Simulation summary

formula, symmetry, case, method, remark, result, measured
CdI2-type TiTe2, -, "neutral hydrogen interstitial defect, 27-atom supercell", r2SCAN+D3(BJ), -, mean density of states in a window of roughly ±0.4 eV centred on EF 0.406 states/eV per atom, -
YGe3, #63, "(001) surface, 5.8 Å thick", DFT (r2SCAN), -, mean nearest-neighbour distance 2.604 Å; slab thickness between the outermost nuclei 4.137 Å; separation of the closest pair of atoms 2.444 Å, -
NiCoFe, #156, -, PET-OMat-S (machine-learned potential), without LO-TO splitting, highest optical phonon frequency at Γ 266 cm⁻¹, -
BiSbN2F2, #15, "neutral bismuth-on-antimony antisite defect, relative to the pure elements, supercell of 24 atoms", DFT (LDA), doubtful: it includes the strain energy of another functional's geometry, formation enthalpy 1.68 eV, -
HfSeTe, #156, "sheet, 2 ML", vdW-DF-C09, -, mean density of states in a window of roughly ±0.2 eV centred on EF 0.203 states/eV per atom, -
Sn2CdSeTe2, P21/m, "(010) surface, 6.6 Å film", DFT (LDA), -, theoretical smallest direct gap 0.503 eV, -
MgCd2Zn3O6, R3, "Cu substituting for Cd (site 2 of 2), 1 in 4", DFT (PBE), -, net magnetic moment of the simulation cell (spin only) 1 μB; maximum spin magnetic moment on a single atom 0.595 μB, -
Ti2ZrN3, #164, "neutral titanium-on-zirconium antisite defect, 24-atom supercell", optB88-vdW, -, mean density of states in a window of roughly ±0.4 eV centred on EF 0.422 states/eV per atom, -
PdPtGeSi, #31, "(100) surface, 7.2 Å thick", DFT (r2SCAN), -, E_vac − EF 4.75 eV, -
NiMgO2, #166, "(11-20) surface, 4.5 Å thick", DFT (PBE), doubtful: the gap is so narrow that the bands may be crossed or inverted, theoretical band gap Eg 0.04 eV, -
InAgYNa, #99, "(110) surface, 10.3 Å thick", DFT (PBE), -, mean density of states in a window of roughly ±0.2 eV centred on EF 0.637 states/eV per atom, -
Ta2NbVO10, Pm, -, DFT (PBE), -, cell volume per atom 16.9 A^3/atom, -
MoTiN2, #164, "(10-10) surface, 7.4 Å thick", DFT (PBE), -, surface energy σ 1.97 J m⁻², -
Ga5PAs2Sb2, #160, "(11-20) surface, 6.2 Å thick", HSE03, -, theoretical smallest direct gap 0.744 eV, -
Sn2STe, #8, "(010) surface, 6.4 Å thick", DFT (PBE), -, theoretical smallest direct gap 0.293 eV, -
MgK6O4, #186, "neutral lithium interstitial defect, relative to the pure elements, supercell of 44 atoms", optB88-vdW, doubtful: it includes the strain energy of another functional's geometry, formation enthalpy 1.16 eV, -
MgO, Fm-3m, "(001) surface, 8.5 Å film", DFT (LDA), -, surface energy σ 1.17 J m⁻², "surface energy 1.2 J/m² ((001) face, extrapolated to 0 K)"
zincite (ZnO), -, "(10-10) surface, 5.7 Å thick", PBE+D4, -, electron affinity (EA) 4.53 eV, "electron affinity 4.6 eV (single crystal, (10-10) face, sputtered and annealed, extrapolated to time zero after annealing, ARUPS)"
NiSi, -, "(001) film, about 11 Å thick, with Pd for the outermost Ni", DFT (PBEsol), -, E_vac − EF 4.57 eV, -
La2YScO6, Cm, -, DFT (LDA), -, electron effective mass m* 1.58 mₑ, -
Nb4As3P, #8, "carbon substitutional on phosphorus, substitution level 1/6", DFT (r2SCAN), -, lattice parameter a 12.15 Å; lattice constant b 3.419 Å; length of lattice vector c 6.823 Å; mean distance between the dopant and its 6 nearest neighbours 2.407 Å; volume change per atom -0.992 %, -
YSc6N7, R-3m, -, DFT (PBEsol), -, E_form -2.05 eV/atom, -
antifluorite Rb2Se, #225, "(110) surface, 17.2 Å thick", PBE+D3, doubtful: it includes the strain energy of another functional's geometry, surface energy σ 0.31 J m⁻², -
PbGe3SSe2Te, -, sheet, DFT (PBE), -, theoretical band gap Eg 1.12 eV, -
Zn4HgSe3Te2, #160, -, DFT (r2SCAN), -, cell volume per atom 26.2 A^3/atom, -
diamond cubic Si, -, "(111) surface, H-terminated 9.4 Å slab", DFT (PBE), -, electron affinity (EA) 3.70 eV, -
Cd2ZnTe3, Pm, -, DFT (PBEsol), -, cell volume per atom 32.1 A^3/atom, -
RbCsO2, #44, -, HSE06@PBE, -, theoretical band gap Eg 3.48 eV, -
In3La, #221, "(111) surface, 10.9 Å thick", DFT (LDA), doubtful: it includes the strain energy of another functional's geometry, surface energy σ 0.88 J m⁻², -
CuPt-ordered InAlP2, R3m, "Pb substituting for In, 1 in 7", PBE+D3, doubtful: it includes the strain energy of another functional's geometry, energy of substitution 1.65 eV, -
ScSbSTe2, #160, "sheet, 1 monolayer", DFT (LDA), doubtful, electron affinity (EA) 3.41 eV, -
LiAsSe2, #12, "neutral lithium vacancy defect, 32-atom supercell", DFT (PBEsol), -, mean outward NN displacement Δr around the defect 0.011 Å; maximum atomic displacement in the host lattice 0.070 Å, -